Computed values

gas-phase reaction BMe2(NHEt) → BMe2(NH2) + C2H4 by transition-state theory on PBE0-D3(BJ) (remark: not checked against measurements) → log10 of the high-pressure-limit rate constant in s⁻¹ at 200 °C -25.3, log10 of the high-pressure-limit rate constant in s⁻¹ at 300 °C -18.5, log10 of the high-pressure-limit rate constant in s⁻¹ at 400 °C -13.7
clean Mo(110) surface versus an a-SiO₂ surface with 4.1 OH groups per nm², initial uptake of bis(cyclopentadienyl)dihydridomolybdenum after the inhibitor (dimethylamino)trimethylsilane (100 Pa; a full layer wherever it stays), precursor at 10 Pa by transition-state theory on optB88-vdW//r²SCAN+rVV10 (no better than guessing on published processes) (remark: r2SCAN+rVV10 missed its lab check on sticking probabilities; first steps on ideal surfaces, not a film's selectivity; one patch of a glass that a learned potential made; the slab has a lower form; this approach missed its lab check on selectivity; uptake on Mo(110) is rough; uptake on SiO2 is rough) → log10(R_Mo(110)/R_SiO₂) for uptake at 150 °C 31.4, log10(R_Mo(110)/R_SiO₂) for uptake at 250 °C 25.3
OH-covered a-InGaZnO₄ with 6.9 OH nm⁻², reaction O-AlMe(OiPr)* + H2O → O-Al(OH)(OiPr)* + CH4 (co-reactant's ligand exchange; following O-H* + AlMe2(OiPr) → O-AlMe(OiPr)* + CH4; the grafted Al is bonded to two O of the surface), 1.16 nm² cell by ωB97M-V//r²SCAN+rVV10 (remark: not checked against measurements; one patch of a glass that a learned potential made) → energy of adsorption before reaction, with negative values for bound states -0.86 eV, E(separated products) − E(separated reactants) -1.40 eV, reaction energy ΔE, separated reactants → adsorbed products (before desorption) -1.57 eV, energy of desorption of the gaseous product 0.17 eV
F/ML-MoS₂ at 11.5 F per nm², reaction 1/2 F2(g) → F(surface), 1.40 nm² cell by HSE06//r²SCAN+rVV10 (remark: not checked against measurements; a rebuilt layer, which a real surface needn't reach; its electronic state is in doubt) → cumulative average reaction energy up to this coverage, starting from zero -1.69 eV, coverage-averaged reaction energy, 5.7 nm⁻² → this coverage -1.76 eV
sulfur–tungsten neutral-atom pair in isolation, lowest electronic state found, the interaction energy over the bare nuclei's repulsion by scalar-relativistic r²SCAN (remark: not checked against measurements) → screening function of the repulsive pair potential at 0.25 Å 0.160, screening function of the repulsive pair potential at 0.3 Å 0.122, screening function of the repulsive pair potential at 0.35 Å 0.0954, screening function of the repulsive pair potential at 0.4 Å 0.0756, screening function of the repulsive pair potential at 0.45 Å 0.0601, screening function of the repulsive pair potential at 0.5 Å 0.0479
theta-Al₂O₃, Al vacancy (V_Al), charge +1, spin 1, on the Al site with 4 O at a mean 1.77 Å, about C1 symmetry, nucleus: Al with 6 O at 1.84 to 2.00 Å, 1.89 Å from the atom with the most spin, mean of 2 alike by PBEsol on HSE06 geometries (remark: the state is in doubt) → aluminum-27 nuclear quadrupole coupling eQV_zz/h 3.35 MHz, N↑ − N↓ in the atom's Voronoi cell -0.004 electrons
zinc-blende GeSi, N substitutional on Si (N_Si), an ordered alloy, charge 0, spin 1/2, about Td symmetry, nucleus: Ge with 4 Si at 2.40 to 2.41 Å, 8.05 Å from the atom with the most spin, mean of 12 alike by HSE → N↑ − N↓ in the atom's Voronoi cell 0.004 electrons, s-orbital spin population in the atom's PAW sphere 0.001 electrons
clean (2 × 1) Si(001) surface, band of the symmetric C-H stretch of CH3 bonded to Si (one mode per cell) at the reacting site after the step SiH3CH3(g) → SiH2CH3* + H* (at the two atoms of one dimer (bare Si and bare Ge)), 2.4 nm² cell by GGA-PBEsol (remark: the product may have lower forms) → harm. freq. 2949 cm^-1
a free-standing (110) film of 10 cation layers cut from rock salt (Fm-3m) MgO, 2×2 cell, with 1 H2O taken up on each face per 50 Å² cell by r²SCAN+rVV10 (remark: not checked against measurements) → expansion (+) or contraction (−) of the 1–2 cation layer spacing relative to bulk (numbering starts at the outermost layer, both faces averaged) -8.5 %, expansion (+) or contraction (−) of the 2–3 cation layer spacing relative to bulk (numbering starts at the outermost layer, both faces averaged) 4.1 %, expansion (+) or contraction (−) of the 3–4 cation layer spacing relative to bulk (numbering starts at the outermost layer, both faces averaged) -1.5 %, expansion (+) or contraction (−) of the 4–5 cation layer spacing relative to bulk (numbering starts at the outermost layer, both faces averaged) 0.7 %, expansion (+) or contraction (−) of the 5–6 cation layer spacing relative to bulk (numbering starts at the outermost layer, both faces averaged) -0.5 %
Cu in Fm3̄m, O at an interstitial site (Oᵢ), under 1 bar of O2, if no compound forms by r²SCAN (remark: this method missed its lab check on heats of solution) → base-10 logarithm of the solid solubility of oxygen at 100 °C in atoms per matrix atom -5.7, base-10 logarithm of the solid solubility of oxygen at 400 °C in atoms per matrix atom -5.2, base-10 logarithm of the solid solubility of oxygen at 800 °C in atoms per matrix atom -4.9
CH₂NH* dissociation to CH₂* + NH* on Si-terminated MoSi₂(112) (tetragonal phase) by optB88-vdW//rev-vdW-DF2 (remark: the same calculation in rev-vdW-DF2 missed its lab check; the surface itself rearranges) → activation barrier relative to the adsorbed reactant 1.33 eV, transition-state energy referenced to the vapor-phase reactant -0.43 eV
monoclinic HfO₂ in P2₁/c, Ru substitutional on Hf (Ru_Hf), charge -3, spin 1/2, about C1 symmetry by HSE (remark: this charge is never the stable one) → spin population summed over all Hf atoms -0.03 electrons, spin population summed over all O atoms 0.09 electrons, spin population summed over all Ru atoms 0.94 electrons